Computed values

With r²SCAN with the gap of HSE06, with independent particles, we obtain for hexagonal perovskite Ba3CaRu2O9 an extinction coefficient κ of the film at a wavelength of 193 nm of 0.46 and an index of refraction of the film at 193 nm of 2.48.

Calculations on orthorhombic Bi4AsO4Te in Cmmm with r²SCAN, with independent particles yield an extinction coefficient κ of the film at a wavelength of 193 nm of 1.97, an index of refraction of the film at 193 nm of 1.20 and a thickness for OD 3 at 193 nm of 57 nm.

With r²SCAN+rVV10 with the gap of HSE06, with independent particles, we obtain for kyawthuite (bismuth antimonate) an extinction coefficient κ of the film at a wavelength of 193 nm of 0.85 and an index of refraction of the film at 193 nm of 2.53.

With r²SCAN+U with the gap of HSE06, with independent particles, we obtain for CuMoO4-III in P-1 an extinction coefficient κ of the film at a wavelength of 193 nm of 1.55 and an index of refraction of the film at 193 nm of 1.97.

Calculations on rutile tin dioxide in P4_2/mnm with r²SCAN with the gap of HSE06, with independent particles yield an extinction coefficient κ of the film at a wavelength of 193 nm of 0.31 and an index of refraction of the film at 193 nm of 2.15.

Calculations on TlGa3Al4I16 in P1 with r²SCAN with the gap of HSE06, with independent particles yield an extinction coefficient κ of the film at a wavelength of 193 nm of 1.18 and an index of refraction of the film at 193 nm of 2.18.

With r²SCAN with the gap of HSE06, with independent particles, we obtain for Tl2AgBrCl2 in Pnma an extinction coefficient κ of the film at a wavelength of 193 nm of 1.38 and an index of refraction of the film at 193 nm of 2.54.

Calculations on Mg8TiSn7N16 in Pmc21 with r²SCAN with the gap of HSE06, with independent particles yield an extinction coefficient κ of the film at a wavelength of 193 nm of 1.20 and an index of refraction of the film at 193 nm of 2.37.

With r²SCAN+rVV10 with the gap of HSE06, with independent particles, we obtain for monoclinic Li2ScZrSb8O15N in C2 an extinction coefficient κ of the film at a wavelength of 193 nm of 1.18 and an index of refraction of the film at 193 nm of 2.18.

Calculations on CaDyTiNbO4N2 in Pc with r²SCAN with the gap of HSE06, with independent particles yield an extinction coefficient κ of the film at a wavelength of 193 nm of 1.17 and an index of refraction of the film at 193 nm of 2.18.

Calculations on RhPdIn2 in P4/mmm with r²SCAN+rVV10, with independent particles yield an extinction coefficient κ of the film at a wavelength of 193 nm of 2.05, an index of refraction of the film at 193 nm of 2.11 and a thickness for OD 3 at 193 nm of 51 nm.

With r²SCAN+rVV10, with independent particles, we obtain for tetragonal ReOsGaGe2 in I4mm an extinction coefficient κ of the film at a wavelength of 193 nm of 2.78, an index of refraction of the film at 193 nm of 2.80 and a thickness for OD 3 at 193 nm of 36 nm.

Calculations on Mg2GeS4 in Pnma with r²SCAN with the gap of HSE06, with independent particles yield an extinction coefficient κ of the film at a wavelength of 193 nm of 1.03 and an index of refraction of the film at 193 nm of 2.99.

With r²SCAN, with independent particles, we obtain for HfTa2C3 in Immm an extinction coefficient κ of the film at a wavelength of 193 nm of 2.13, an index of refraction of the film at 193 nm of 2.09 and a thickness for OD 3 at 193 nm of 49 nm.

Calculations on rhombohedral Ta8InSn in R-3m with r²SCAN, with independent particles yield an extinction coefficient κ of the film at a wavelength of 193 nm of 2.71, an index of refraction of the film at 193 nm of 1.55 and a thickness for OD 3 at 193 nm of 40 nm.

Calculations on Ca6Pd3PtO12 in P-1 with r²SCAN with the gap of HSE06, with independent particles yield an extinction coefficient κ of the film at a wavelength of 193 nm of 1.07 and an index of refraction of the film at 193 nm of 2.50.